| crystal | symmetry | system | functional | ε_static as supplied to AMSET | effective energy of the polar optical phonons [meV] |
|---|---|---|---|---|---|
| YRhTe | F-43m | temperature: 600, carriers: holes, doping: 19 | phonons at Γ and the response to a field (r2SCAN+rVV10) | 18.7 | 23 |
| LaHTe | P-6m2, hexagonal | temperature: 900, bands: hse06, carriers: electrons, doping: 19 | phonons at Γ and the response to a field (r2SCAN) | 14.0 | 38 |
| AgCu2TaSe4 | P-42m, tetragonal | temperature: 600, bands: hse06, carriers: holes, doping: 19 | phonons at Γ and the response to a field (r2SCAN) | 6.3 | 23 |
| LiZr2Rh2CuSn2 | R3m, rhombohedral | temperature: 600, bands: hse06, carriers: holes, doping: 19 | phonons at Γ and the response to a field (r2SCAN+rVV10) | 37.7 | 21 |
| Li3Zr3TiNi4In3Pb | Cm, monoclinic | temperature: 300, bands: hse06, carriers: holes, doping: 19 | phonons at Γ and the response to a field (r2SCAN) | 32.5 | 28 |
| LiZr2Ir2CuSn2 | R3m, rhombohedral | temperature: 600, bands: hse06, carriers: holes, doping: 19 | phonons at Γ and the response to a field (r2SCAN+rVV10) | 37.3 | 18 |
| Sn2GeTe3 | P31, trigonal | - | phonons at Γ and the response to a field (r2SCAN) | 84.4 | 16 |
| YBi3Te6 | R-3m | temperature: 900, bands: hse06, carriers: holes, doping: 19 | phonons at Γ and the response to a field (r2SCAN+rVV10) | 36.5 | 15 |
| Cu2WSe4 | I-42m, tetragonal | temperature: 600, bands: hse06, carriers: holes, doping: 19 | phonons at Γ and the response to a field (r2SCAN) | 6.9 | 25 |
| Ag2MgSiTe4 | I-4, tetragonal | temperature: 900, bands: hse06, carriers: electrons, doping: 19 | phonons at Γ and the response to a field (r2SCAN+rVV10) | 9.7 | 24 |
| Na2MgSn | P63/mmc, hexagonal | temperature: 600, bands: hse06, carriers: holes, doping: 19 | phonons at Γ and the response to a field (r2SCAN) | 20.2 | 21 |
| Cu6HfTaTe7I | R3m | temperature: 300, bands: hse06, carriers: electrons, doping: 19 | phonons at Γ and the response to a field (r2SCAN) | 8.2 | 14 |
| LiYSnTe3 | Imm2, orthorhombic | temperature: 600, bands: hse06, carriers: holes, doping: 19 | phonons at Γ and the response to a field (r2SCAN+rVV10) | 41.4 | 21 |
| Y4C3 | I-43d, cubic | temperature: 600, bands: hse06, carriers: holes, doping: 19 | phonons at Γ and the response to a field (r2SCAN) | 81.5 | 38 |
| Bi2SeS2 | R3m | - | phonons at Γ and the response to a field (r2SCAN+rVV10) | 55.1 | 29 |
| rhombohedral GeSe | - | temperature: 300, bands: hse06, carriers: holes, doping: 19 | phonons at Γ and the response to a field (r2SCAN+rVV10) | 59.1 | 23 |